r2SCAN+rVV10 gives normal In-O bond near the interface of a-Al2O3 on a-InGaZn4O7 (2.0 Å into the amorphous InGaZn4O7 from interface 2, total charge 0, reaction: In-O + H2O → In-OH + H-O) (remark: one path at one site in one model; not checked against measurements) a reaction energy, ΔE of 0.20 eV.
HISS gives a Si dangling bond (backed by three C) near the interface of SiO2 on the polar faces of 4H-SiC (0.8 Å into the 4H-SiC from interface 1, the Si face, (0001), of 4H-SiC against SiO2, total charge +1, reaction: Si-H + H in a bond of the channel → bare Si + H2) (remark: one path at one site in one model; the H2 is bound to the site; an end point may not be fully relaxed; the same calculation in HSE06 missed its lab check) a forward activation energy of 0.65 eV, an activation energy of the reverse reaction of 0.98 eV and a reaction energy, ΔE of -0.33 eV.
HSE06 on r2SCAN geometries gives an O atom (bonded to 3 In and 1 Zn at 2.07 to 2.18 Å) in amorphous 5:1:3 indium-gallium-zinc oxide (sample 4, generated by quenching, no defect introduced) (remark: such values missed their lab check; a learned potential made the glass; the sign means little, as η is near 1) a ¹⁷O quadrupole coupling C_Q (eQV_zz/h) of 2.36 MHz.
r2SCAN+rVV10//rev-vdW-DF2 gives SiHI3 on the Si-terminated (10-12) surface of TaSi2 (remark: the same calculation in rev-vdW-DF2 missed its lab check) an adsorbate binding energy (negative = attractive) of -0.64 eV and a formation energy relative to HI(g), SiH4(g) and H2(g) of -2.74 eV.